Simulation summary

We ran LAK on calcium cobalt aluminum silicide (CaCoAlSi2) (space group I-4m2) and found that its DOS within ~0.2 eV of EF is 0.532 states/eV per atom.

We ran DFT (r2SCAN) on indium gallium oxide (InGaO3) (space group R3c) ((0001) in-plane biaxial strain of -0.75%) and found that its strain component in the direction normal to (0001) is 0.650 %.

When CaIrGaMg intermetallic (space group R3m) is calculated with DFT-PBEsol (remark: without LO-TO splitting), the highest phonon wavenumber at q = 0 (without LO–TO splitting) is 357 cm⁻¹.

When Ti3Mo3Al2 intermetallic (space group Pmm2) is calculated with hybrid DFT (HSE06) (remark: doubtful: it includes the strain energy of another functional's geometry), the E_f is -0.2 eV per atom.